Calculated properties

- orthorhombic ZrI2 (Pmn21): r²SCAN+rVV10//rev-vdW-DF2 (remark: not checked against measurements) harmonic enthalpy of formation at 298 K (from solid Zr and I2 gas at 1 bar) -1.307 eV/atom
- hydroxylated MgO(111), with 13.1 bridging OH per nm², band of the O-H stretch of hydrogen-bonded OH bonded to three Mg (2 modes per cell) at the reacting site after the step O-H* + MoO2Cl2 → O-MoO2Cl* + HCl, supercell cross-section 0.9 nm²: rev-vdW-DF2 (remark: such values missed their lab check in r2SCAN+rVV10; the product may have lower forms) harmonic wavenumber (intensity-weighted mean) 3629 cm-1
- cubic ZrN (Fm-3m), point defect Ru_Zr: r2SCAN (remark: not checked against measurements) solution energy (against bulk Ru and bulk Zr) 4.79 eV
- a-InGaZnO4 cooled at a rate of 270 × 10¹² K/s, O atom (bonded to 2 In and 1 Zn; 2.89 Å from the defect) at an O vacancy holding two H (charge 0; as two H on metals; the missing O was bonded to 2 In and 2 Ga; nearest metals Ga at 1.8 Å, In at 2.1 Å, Ga at 2.4 Å, In at 2.5 Å and In at 3.6 Å): HSE06 on r²SCAN geometries (remark: such values missed their lab check; a learned potential made the glass) quadrupole coupling C_Q of ¹⁷O 6.20 MHz
- reaction 6 Al(CH3CH(CH2)CH3)3(g) + 1/2 [ScCl3]2(g) → Al3Sc(s) + 3 Al(CH3CH(CH2)CH3)2Cl(g) + 12 CH3C(CH2)CH3(g) + 6 H2(g): rev-vdW-DF2 (remark: this method missed its lab check, putting depositions too far uphill) electronic reaction energy 8.12 eV, reaction free energy with each gas at 1 bar (200 °C) -3.79 eV, reaction free energy with each gas at 1 bar (300 °C) -5.91 eV, reaction free energy with each gas at 1 bar (400 °C) -8.04 eV
- AlN, point defect C_N, spin-1/2 center with charge +2, near-Cs symmetry: r²SCAN on HSE06 geometries (remark: this charge is never the stable one; the ground state is unsure) net spin on all the Al atoms 0.14 electrons, net spin on all the C atoms 0.60 electrons, net spin on all the N atoms 0.26 electrons
- cubic W (Im-3m), free-standing (100) nanofilm (thickness 0.48 nm), [001] transport, 3 ML slab, 300 K: PBEsol on rescaled r²SCAN geometries (remark: not checked against measurements; functionals differ widely on its moments) ballistic conductance per width (Fermi level shifted by -0.2 eV) 10.1 G₀/nm, ballistic conductance per width (Fermi level shifted by -0.1 eV) 12.1 G₀/nm, ballistic conductance per width (Fermi level shifted by +0.1 eV) 13.5 G₀/nm, ballistic conductance per width (Fermi level shifted by +0.2 eV) 13.8 G₀/nm
- KRh2As2 (I4/mmm), r2SCAN structure: PBEsol + Boltzmann transport with a constant relaxation time (remark: the same calculation in r2SCAN missed its lab check on Hall coefficients for a constant mean free path; so anisotropic that a polycrystal's value can lie far from the mean) ordinary weak-field Hall coefficient at 295 K (negative if electron-like) (field along a) -2.52 ×10⁻¹⁰ m³/C, ordinary weak-field Hall coefficient at 295 K (negative if electron-like) (field along c) -5.66 ×10⁻¹⁰ m³/C, ordinary weak-field Hall coefficient at 295 K (negative if electron-like) (averaged over directions) -3.56 ×10⁻¹⁰ m³/C
- rutile TiO2 with 1 Dy for Ti and 1 F for O in 8 formula units, lowest arrangement found, stress-free, space group Cm, the ideal rutile cell's axes a ≤ b: PBEsol (remark: not checked against measurements) lattice constant a 4.710 Å, lattice constant b 4.710 Å, lattice constant c 3.016 Å, volume per formula unit 33.39 Å³, largest deviation of a cell angle from 90° 3.6 degrees
- aqueous [HfCl6]²⁻, octahedral, singlet: ωB97M-V/SMD//B3LYP-D4 with 12 explicit outer waters total intrinsic atomic orbital charge on the outer waters -0.29 e
- amorphous In-Ga-Zn-O (In:Ga:Zn = 1:3:6), Zn atom (bonded to 4 O; 2.70 Å from the defect) at interstitial H (charge +1; as a hydroxyl; nearest metals Zn at 2.5 Å, Zn at 2.7 Å, In at 2.7 Å, Zn at 2.7 Å and Ga at 2.8 Å): HSE06 on r²SCAN geometries (remark: such values missed their lab check; a learned potential made the glass; includes a lasting rearrangement of the glass) quadrupole coupling C_Q of ⁶⁷Zn -22.7 MHz
- Ti(HI)NI2(ads) → TiNI2(ads) + HI(ads) on mixed-terminated (N/Ti) TiN(100): harmonic transition-state theory on optB88-vdW//rev-vdW-DF2 (remark: the same calculation in rev-vdW-DF2 missed its lab check on barriers) log10 of the backward rate constant in s⁻¹ (300 °C, per site at unit coverages) 11.1
- β-Si3N4(0001) with 6.0 NH2 and 6.0 NH per nm², etch step (*N)2SiF2 + NH3(g) → (*N)SiF2(NH2) + *NH (NH3 breaking the Si-N back bond; once the site has reacted with 1 HF; the site also has a dative bond to *NH2), 1.50 nm² cell: HSE06-D3(BJ)//r²SCAN+rVV10 (remark: r2SCAN+rVV10 missed its lab check on barriers) activation barrier (from the adsorbed state) 1.48 eV, transition-state energy (relative to the separated reactants) 1.06 eV
- amorphous In-Zn-O with In:Zn = 1:2, Zn atom (bonded to 4 O; 3.63 Å from the defect) at an O vacancy holding one H (charge -1; as H on metal; the missing O was bonded to 2 In and 2 Zn; nearest metals Zn at 1.9 Å, Zn at 2.0 Å, In at 2.2 Å, In at 2.4 Å and Zn at 3.3 Å): HSE06 on r²SCAN geometries (remark: such values missed their lab check; a learned potential made the glass; it may ionize in a larger cell; metals trap two of the electrons, and in HSE06 such forms are almost never as stable as charge +1) quadrupole coupling C_Q of ⁶⁷Zn 21.9 MHz
- the Ir vacancy on fcc Ir(210), ideal cut: RPBE + transition-state theory with r²SCAN vibrations (remark: the same calculation in r2SCAN missed its lab check on pure metals' adatoms; this ideal face wouldn't be stable in equilibrium) log10 of the defect's own diffusion coefficient in cm²/s at 300 °C (across [001]) -13.5
- gas-phase reaction WOCl4 → WCl4 + O: a collision-limit estimate on r²SCAN-D4//PBE0-D3(BJ) (remark: not checked against measurements) log10 of an upper bound on the high-pressure rate constant in s⁻¹ (200 °C) -49.4, log10 of an upper bound on the high-pressure rate constant in s⁻¹ (300 °C) -37.7, log10 of an upper bound on the high-pressure rate constant in s⁻¹ (400 °C) -29.6
- product complex (PC) for the ligand exchange Rh(CH2CHCH2)3(g) + SiH2Cl2(g) → Rh(CH2CHCH2)2Cl(g) + SiH2ClCH2CHCH2(g), spin singlet: PW6B95-D3(BJ)//ωB97X-D3(BJ) (remark: not checked against measurements) enthalpy at 298 K relative to the separated reactants -22.1 kJ/mol
- lone O ad-atom on Cu(111): r²SCAN+rVV10 (remark: not checked against measurements) adsorption energy from the free atom (negative if bound) -4.575 eV
- gaseous SbHF, name: fluorohydridoantimony: r²SCAN-D4//ωB97X-D3(BJ) (remark: not checked against measurements) vertical ionization energy 8.84 eV, adiabatic ionization energy 8.80 eV, vertical electron affinity 1.21 eV, adiabatic electron affinity 1.30 eV, anion vertical detachment energy 1.34 eV
- formation of SiH3SiH2SiH2* and H* from adsorbed Si3H8 on (010)-oriented ScSi with Sc/Si surface termination (Miller indices for c < a < b): harmonic transition-state theory on RPBE//rev-vdW-DF2 (remark: it probably has a faster way to split) log10 of the forward rate constant in s⁻¹ (200 °C) 12.8, log10 of the forward rate constant in s⁻¹ (300 °C) 12.9, log10 of the forward rate constant in s⁻¹ (400 °C) 13.0, log10 of the reaction probability per collision from the gas (300 °C) 0.0
- V_O defect in the interface region of a-Al2O3 on a-In3GaZn2O8, 0.6 Å into the amorphous In3GaZn2O8 from interface 2, total charge +2, reaction: H in the O vacancy + H on a nearby anion → the vacancy + H2: HSE06 (remark: one path at one site in one model; the end is hardly a minimum; not checked against measurements) reverse barrier 0.00 eV
- free-standing HfO2 slab (parent phase: monoclinic P21/c, orientation: (011), cation layers: 8), adsorbate: O as peroxide, atoms added per face per cell: 1, cell area: 37 Å²: r²SCAN+rVV10 (remark: not checked against measurements; the k-mesh can miss a band edge) electron affinity (from the bulk band edge, mean of both faces) 3.13 eV
- gaseous Ta(CH3O)Br4: ωB97X-D3(BJ) dipole moment 4.19 D
- acid hydrolysis of the Si–Cl bond in SiCl(OH)2-Cl by aqueous H3O⁺, associative attack at 1 molar etchant, with 3 more water molecules included explicitly: B3LYP-D4/C-PCM (remark: this method missed its lab check; probably too high, as the hydronium must stay beside the bond) Gibbs energy rise at 25 °C (between the two points that set ωB97M-V's barrier) 73.0 kJ/mol